{"compound": "AlPd₂Li₂(001) surface", "space_group": "I4/mmm, No. 139", "method": "GGA-PBEsol", "electron work function [eV]": 2.6}
{"compound": "TaBaO₃", "space_group": "Pm3̄m, No. 221", "system": "compare: mixture", "method": "BEEF-vdW against the same mixture relaxed again", "BEEF-vdW energy relative to the mixture of competing phases [meV/atom]": 60}
{"compound": "SiNH(112̄0) surface", "space_group": "R3m, No. 160", "method": "r2SCAN+rVV10", "E_surf [J m⁻²]": 1.1}
{"compound": "Ta₈Hf₂Sc₅CuO₃₂", "space_group": "P2, No. 3", "method": "HSE06 hybrid DFT", "formation enthalpy [eV atom⁻¹]": -3.2}
{"compound": "vanadium(II) phosphate (V₃(PO₄)₂)", "space_group": "Cmce, No. 64", "method": "HSE06 hybrid DFT", "calculated energy band gap [eV]": 3.6}
{"compound": "InLiN", "space_group": "P6₃/mmc, No. 194", "method": "r2SCAN meta-GGA", "total magnetic moment per atom [μB/atom]": 0.0}
{"compound": "CoNi3Si4", "space_group": "P21/m", "system": "(10-2) surface, no spin", "method": "r2SCAN meta-GGA", "E_surf [J m⁻²]": 2.2}
{"compound": "ordered GaAs₀.₂₅P₀.₇₅", "space_group": "P4̄3m, No. 215", "method": "r2SCAN meta-GGA", "crystal density [g/cm3]": 4.45, "energy relative to competing phases [meV/atom]": 6, "cohesive energy Ec [eV atom⁻¹]": 3.55}
{"compound": "Mo4As3S8", "space_group": "P-3", "method": "HSE06 hybrid DFT", "calculated direct gap Eg^dir [eV]": 1.95, "calculated band gap with SOC [eV]": 1.10}
{"compound": "Co4TlAs12", "space_group": "Im-3", "method": "r2SCAN meta-GGA", "crystal density [g/cm3]": 7.72, "cohesive energy Ec [eV atom⁻¹]": 3.46, "total density of states (TDOS) at EF [per eV per atom]": 0.438}
{"compound": "Tm₂BaO₄", "space_group": "Cmcm, No. 63", "method": "HSE06 hybrid DFT", "remark": "4f levels left out", "calculated direct gap Eg^dir [eV]": 4.46, "calculated band gap with SOC [eV]": 4.40}
{"compound": "GaBiO₄", "space_group": "P2/c, No. 13", "method": "r2SCAN meta-GGA", "formation enthalpy [eV atom⁻¹]": -1.4}
{"compound": "Ca6Cu16Al7", "space_group": "Fm-3m", "method": "r2SCAN meta-GGA", "volume [Å³/atom]": 16}
{"compound": "Nb4AlSb2", "space_group": "I4/mcm", "method": "r2SCAN meta-GGA", "crystal density [g/cm3]": 7.75, "energy relative to competing phases [meV/atom]": -15, "cohesive energy Ec [eV atom⁻¹]": 5.32, "total density of states (TDOS) at EF [per eV per atom]": 0.29}
{"compound": "BiMn₂Te", "space_group": "Pmma, No. 51", "method": "r2SCAN meta-GGA", "maximum local magnetic moment [Bohr magnetons]": 4.25, "magnetization [T]": 0.00, "abs(P(EF)) [%]": 0.00, "energetic preference for ferromagnetism over the lowest-lying alternative ordering [meV per magnetic atom]": -9.5}
{"compound": "Ca₄Ga₆O₁₄(201) surface", "space_group": "Cmc2₁, No. 36", "method": "r2SCAN meta-GGA", "E_surf [J m⁻²]": 1.2}